DFT results

Crystal  Case  Functional  Remark  Result
gas-phase TaF5(C2H4) fragmentation yielding TaF5 and C2H4  -  PBE0-D3(BJ)//ωB97X-D3(BJ)  not checked against measurements  bond dissociation energy at 0 K 0.40 eV
PH3(ad) → PH2(ad) + H(ad) on β-Mo2N(001) (Mo/N-terminated)  -  harmonic transition-state theory on RPBE//rev-vdW-DF2  the saddle is mainly another motion than the bond's breaking  log10 of the forward rate constant in s⁻¹ (200 °C) 10.2; log10 of the forward rate constant in s⁻¹ (300 °C) 10.5; log10 of the forward rate constant in s⁻¹ (400 °C) 10.6; log10 of the backward rate constant in s⁻¹ (300 °C, per site at unit coverages) 3.9; log10 of the reaction probability per collision from the gas (300 °C) -0.1
amorphous In-Ga-O with In:Ga = 3:1  O atom (bonded to 4 In; 3.39 Å from the defect) at an O vacancy (charge 0; the missing O was bonded to 3 In and 1 Ga; nearest metals In at 1.9 Å, In at 2.2 Å, In at 2.5 Å, Ga at 3.1 Å and Ga at 3.5 Å)  LAK on r2SCAN geometries  such values missed their lab check; a learned potential made the glass; it may ionize in a larger cell; includes a lasting rearrangement of the glass  quadrupole coupling C_Q of ¹⁷O -1.97 MHz
amorphous In2O3  In atom (bonded to 6 O at 2.11 to 2.31 Å), quenched structure 4, no defects  HSE06 on r2SCAN geometries  such values missed their lab check, which had only other elements; a learned potential made the glass  quadrupole coupling C_Q of ¹¹⁵In 150 MHz